Computed values

CeVOTe$_2$ (C2/m) by DFT (r2SCAN) => formation enthalpy -1.9 eV per atom